DFT (r2SCAN) run on Ca2Hg9Zn8 (R-3m), (20-25) surface finished: electron work function = 3.86 eV
the bands' velocities (r2SCAN, with PBEsol's spin-orbit correction) run on Ti2NbHgB4 (P-6m2), spin-orbit: if heavy finished: unscreened free-carrier plasma energy (r2SCAN meta-GGA, any SOC correction included) = 3.77 eV
DFT (r2SCAN) run on Zr2WN2 (I4/mmm) finished: formation energy from the elements = -1.52 eV per atom
DFT (r2SCAN) run on Sc3Zr2N5 (R-3m) finished: mass per unit volume = 5.53 g/cc, formation energy with respect to competing phases = 12 meV per atom, atomization energy per atom = 6.85 eV per atom, density of states at the Fermi energy = 0.20 per eV per atom
DFT (r2SCAN) run on BaIr4Si4 (I4/m) finished: bulk modulus K = 169 GPa
r2SCAN+rVV10 run on ordered Cs0.875Na0.125Pb (Pa-3), temperature: 300 finished: lattice thermal conductivity along [001] at 300 K obtained by solving the BTE with r2SCAN force constants = 0.14 W/m-K
PBEsol, with HSE06's band energies run on Zn4SiO6 (P3), carriers: electrons finished: percentage of n-type resistivity due to acoustic-phonon scattering, rounded to the nearest 5% = 5 %, conduction-band density-of-states mass from the HSE06 band structure = 0.35 m_0
DFT (r2SCAN) run on Sc9Mg3O2 (02-21) (P-3m1) finished: electron work function = 3.92 eV
r2SCAN+rVV10 run on ScNbTe3 (P3m1) finished: mean atomic volume = 27.1 Å3/atom
DFT (r2SCAN) run on copper antimony ditelluride (P3m1) finished: bulk modulus K = 54 GPa
DFT (r2SCAN) run on K5OCl (C2/c) finished: r2SCAN electron-phonon resistivity at 300 K in the lowest-resistivity direction, including any SOC correction = 24.54 μΩ-cm
Boltzmann equation in r2SCAN run on MgAlCH (R-3m), temperature: 300 finished: average κL at 300 K (BTE, r2SCAN) = 8.81 W/m-K, r2SCAN phonon thermal conductivity κph in the direction of poorest heat conduction at 300 K = 7.18 W/m-K, r2SCAN anisotropy ratio (max/min) of the lattice thermal conductivity κL at 300 K = 1.3, average frequency-normalised phonon broadening at 300 K at the r2SCAN level = 3.2 %, wave-like tunneling fraction of the lattice thermal conductivity at 300 K from the Boltzmann transport equation with r2SCAN = 9.39 %
hybrid DFT (HSE06) run on Ba2Te7O16 (C2) finished: theoretical minimum direct energy gap = 4.01 eV, theoretical E_gap with SO coupling = 3.90 eV, mass per unit volume = 4.58 g/cc, formation energy with respect to competing phases = 69 meV per atom
DFT (r2SCAN) run on DyZnGa (P6_3mc) finished: mass per unit volume = 8.35 g/cc, formation energy with respect to competing phases = -64 meV per atom, density of states at the Fermi energy = 0.12 per eV per atom
DFT (r2SCAN) run on IrAlSi (110) (Cmce) finished: surface energy = 1.57 J m⁻²
DFT-PBEsol run on SrLa7Ni4Se8S8 (Cm) finished: mass per unit volume = 6.06 g/cc, formation energy with respect to competing phases = 45 meV per atom, density of states at the Fermi energy = 0.46 per eV per atom
DFT (r2SCAN) run on CaZn2In2 (112) (I4/mmm) finished: surface energy = 0.69 J m⁻²
DFT (r2SCAN) run on Ba3GaN3 (P6_3/m) finished: mean atomic volume = 22.9 Å3/atom
r2SCAN+rVV10 run on Cs4Fe3AuAl3H18 (R3) (remark: with spin-orbit coupling) finished: formation energy with respect to competing phases = 32 meV per atom
Boltzmann equation in the hybrid HSE06, with Al's mass set to 52 run on BeAl2S4 (Fd-3m), temperature: 300, mass of: Al, mass: 52.0 finished: relative coherence contribution to the lattice thermal conductivity at 300 K (BTE, HSE06, mass of one element modified) = 3.75 %, 4ph share of the total scattering rate of heat-carrying phonons at 300 K (HSE06 phonon BTE, mass substitution on one element) = 3.8 %, phonon mean free path at 50% cumulative lattice thermal conductivity at 300 K (BTE, HSE06, one element's mass changed) = 80.3 nm, lattice thermal conductivity along the a axis at 300 K from the Boltzmann transport equation using HSE06, with the mass of one element altered = 12.58 W/m-K, κph,b (300 K, HSE06 BTE, modified mass for one atomic species) = 12.58 W/m-K, c-axis κL at 300 K (HSE06, phonon BTE, one element's mass modified) = 12.58 W/m-K
DFT (r2SCAN) run on Ca2CrRe2O12 (Pbcn) finished: bulk modulus K = 11 GPa
r2SCAN+rVV10 run on Ba2SnSbO6 (Fm-3m) finished: bulk modulus K = 152 GPa
DFT (r2SCAN) run on KBaYMoO6 (F-43m), temperature: 300 finished: lattice thermal conductivity along [001] at 300 K obtained by solving the BTE with r2SCAN force constants = 3.06 W/m-K
DFT (r2SCAN) run on Be2Mn2Al3Ir5Se16 (P2/m) finished: theoretical VBM–CBM gap = 0.87 eV